Computed values

LiCrRu2 [Fm-3m] by DFT-PBE -> lattice parameter a 5.826 Å
Ag3Al4 [R3m] by DFT-PBEsol -> lattice parameter a 2.917 Å, cell length c 46.35 Å, crystal density 6.293 g/cm³, average nearest-neighbour interatomic distance 2.745 Å, min. internuclear distance 2.727 Å
SnGeSeTe [Cm] by DFT-PBEsol -> lattice parameter a 13.96 Å, unit cell dimension b 4.176 Å, cell length c 7.307 Å, crystal density 6.312 g/cm³, average nearest-neighbour interatomic distance 2.829 Å, interaxial angle β in the conventional cell 100.6 deg
BiSbSe2Te, 2D sheet by DFT (LDA) -> lattice parameter a 4.103 Å, unit cell dimension b 7.121 Å, vertical distance between the top and bottom atoms 7.198 Å